## AlN(10-10), with one F on each top Al and one H on each top N, after replacing 6.5 N per nm² by 3 F each, periodic surface cell, 0.93 nm² in area
r2SCAN+rVV10 results
remark: a rebuilt layer, which a real surface needn't reach; from a provisional projection
mean ICOHP in the unmodified structure for the back bonds to N that remain intact when surface Al binds 3 added F and is lifted: -5.49 eV
average ICOHP of the intact Al–N back bonds after modification for a lifted surface Al atom bonded to 3 added F: -5.20 eV